[r2SCAN+rVV10] bare (-111) surface of monoclinic ZrO2, ligand transfer O* + SiF4 → O-SiF3* + F*, which hands F to a top Zr atom (originally bonded to 6 O), 1.33 nm^2 surface supercell: ZPE correction to the adsorption energy before reaction = 0.05 eV, ZPE correction to the reaction energy (separated reactants → product) = 0.04 eV
[r2SCAN+rVV10] β-Si3N4(0001) with 6.0 NH2 and 6.0 NH per nm², reaction N-Zr(NMe2)3* + N2H4 → N-Zr(NMe2)2(NHNH2)* + HNMe2 (co-reactant's ligand exchange; following N-H* + Zr(NMe2)4 → N-Zr(NMe2)3* + HNMe2; the grafted Zr is bonded to one NH and one NH2 of the surface), 1.50 nm² cell (remark: includes a rearrangement of the surface): ZPE correction to the pre-reaction adsorption energy = 0.04 eV
[r2SCAN+rVV10] (0001) surface of LaF3, ligand transfer F* + CF3COOH → CF3COO* + HF, which hands CF3COO to a top La atom (originally bonded to 9 F), 1.33 nm^2 surface supercell: ZPE correction to the adsorption energy before reaction = 0.03 eV, ZPVE correction to ΔE_rxn (separated products relative to separated reactants) = -0.08 eV
[r2SCAN+rVV10] Si(100)-(2×1), with one H on each dimer atom, etch step (*Si)SiCl3 + Cl(g) → *Si• + SiCl4(g) (Cl• breaking the last Si-Si back bond; once the site has reacted with 2 HCl), 1.18 nm² cell (remark: without the halogen atom's spin-orbit coupling): ZPE correction to the adsorption energy before reaction = 0.01 eV